First-principles data

HSE06 + SOC predicts that AlxGa1−xN (x = 0.625)/GaN, pseudomorphic on Al0.3125Ga0.6875N(10−10) has a CBO (GaN − Al0.625Ga0.375N) of -0.645 eV, a calculated band gap of Al0.625Ga0.375N of 4.51 eV and a calculated band gap of GaN of 3.33 eV.
HSE06 gives tetragonal Cd4Sr4SbAs3F4 in P4mm a bandgap calculated with spin–orbit coupling (SOC) of 1.49 eV.
r2SCAN+rVV10 gives a tetragonal BiOCl(001)/monoclinic ZnAs2(100) stack a W_sep of 0.329 J m⁻², a d_min (film–substrate) of 3.37 Å and an interface dipole Δ of 0.464 eV.
r2SCAN+rVV10 predicts that Fm-3m HfN(100) on P63mc BeO(10-10), fit 2 (remark: this method failed a lab check: work of separation) has a W_sep of 0.930 J m⁻².
r²SCAN gives orthorhombic SnCa2S4 in Pnma a calculated direct band gap of 2.82 eV.
r2SCAN+rVV10 gives a trigonal SiTe2(10-10)/hexagonal AlN(10-10) stack (remark: this method failed a lab check: work of separation) a W_sep of 0.880 J m⁻².
r²SCAN gives the orthorhombic AlNi4Ho (041) surface in Cmmm (NSP calculation) a WF of 4.02 eV.
r2SCAN+rVV10 with HSE06 band edges gives the rhombohedral NiS(10-11)/hexagonal BeO(11-20) contact (remark: this method failed a lab check: a barrier's change between two metals on one substrate) an Ec − EF at the interface of 6.14 eV and an EF − Ev at the interface of 3.45 eV.
r2SCAN with HSE06 band edges predicts that VN on top of GaP(100) (remark: this method failed a lab check: a barrier's change between two contacts on one III–V crystal; this method failed a lab check: a barrier's change between two nitrides or other such compounds on Si or Ge) has an Ec − EF at the interface of 1.35 eV and an EF − Ev at the interface of 0.886 eV.
r2SCAN+rVV10 with HSE06 band edges gives the cubic HoTl(110)/cubic CaF2(110) contact (remark: this method failed a lab check: a barrier's change between two metals on one substrate; 4f levels left out) an Ec − EF at the interface of 1.39 eV and an EF − Ev at the interface of 8.10 eV.
r2SCAN+rVV10 gives a tetragonal MgF2(110)/orthorhombic YCuS2(100) stack a W_sep of 1.15 J m⁻², a d_min (film–substrate) of 2.32 Å and an interface dipole Δ of -0.0120 eV.
r2SCAN+rVV10 with HSE06 band edges predicts that Pnma CaZrO3(001) on P21/c Pb2O3(100) has a VBO (CaZrO3 − Pb2O3) of -1.29 eV and a CBO (CaZrO3 − Pb2O3) of 2.35 eV.
r2SCAN+rVV10 predicts that CaCl2O4 in bilayer form has a work of separation W_sep of 0.332 J m⁻², a shear stiffness Ks of 38.9 GPa/nm and an interlayer gap between outermost atomic planes of 1.85 Å.
r2SCAN+rVV10 predicts that a cubic Ta(110)/cubic ZnS(110) stack has a d_min (film–substrate) of 2.47 Å and an interface dipole Δ of 0.879 eV.
HSE06 + SOC predicts that Ge/Ge0.90625Sn0.09375 on Si0.25Ge0.75(001) has a CBO (Ge0.90625Sn0.09375 − Ge) of -0.0749 eV, a VBO (Ge − Ge0.90625Sn0.09375) of -0.200 eV, a calculated band gap of Ge of 0.704 eV and a calculated band gap of Ge0.90625Sn0.09375 of 0.428 eV.
HSE06 predicts that rhombohedral InZnMgBiO6 in R3 (carriers: electrons) has a smallest principal electron effective mass (HSE06) of 0.28 m₀, an effective mass m* of electrons along the axis of largest mass from the HSE06 hybrid functional of 0.31 m₀, an assured electron DOS mass mde calculated with the HSE06 hybrid functional of 0.28 m₀, a Nv*K* (electrons, HSE06) of 1, an assured n-type complexity factor calculated with the HSE06 hybrid functional of 1 and a HSE06 minimum same-k energy spacing from the lowest conduction band to the next near the conduction band minimum (up to 5 eV) of 4.60 eV.